Formula; Space group; Case; Method; Remark; Result
cubic AlIr; Pm-3m, no. 221; vacancy-mediated migration of K, substitutional on the Ir site, paired with V_Ir; optB86b-vdW on r2SCAN geometries; "the same calculation in r2SCAN missed its lab check; an upper bound"; activation energy of diffusion at a fixed vacancy concentration 4.26 eV
Ru(0001) with a (2×2) O adlayer at quarter-monolayer coverage in hcp hollows; -; "band of the bend of CH bonded to two C and Ru (mixed with the C-C stretch of CH bonded to two C and Ru; the 2nd highest in wavenumber of 7 such; 2 modes per cell) at the reacting site after the step RuCp2 → Ru(C5H5)* + C5H5*, 1.0 nm² surface cell"; rev-vdW-DF2; "such values missed their lab check in r2SCAN+rVV10; another conformer than in r2SCAN+rVV10; the product may have lower forms"; harmonic wavenumber (intensity-weighted mean) 1350 cm-1